Within PET-OMat-S (machine-learned potential), Sn2Cu3PdCo2 (Fmmm, #69) is found to have a formation enthalpy of -0.01 eV per atom.